DFT results

* RbMgBi (P4/nmm, no. 129): r²SCAN shear modulus 13 GPa, Young's modulus 31 GPa
* Ba4Hf4O11(O2) (Immm, no. 71): r²SCAN shear modulus 102 GPa, Young's modulus 254 GPa
* InHf2S4 (P2/m, no. 10): r2SCAN+rVV10 shear modulus 26 GPa, Young's modulus 63 GPa
* Mg5Sb4O15 (P1, no. 1): r²SCAN shear modulus 100 GPa, Young's modulus 249 GPa
* Ra2ZnTeO6 (P-3m1, no. 164): r²SCAN shear modulus 52 GPa, Young's modulus 135 GPa
* pyrochlore yttrium dititanate (Fd-3m, no. 227): r²SCAN shear modulus 111 GPa, Young's modulus 281 GPa
* MoNiPd (Pmmn): r²SCAN shear modulus 98 GPa, Young's modulus 259 GPa
* CsPd2As2 (I4/mmm): r²SCAN shear modulus 17 GPa, Young's modulus 42 GPa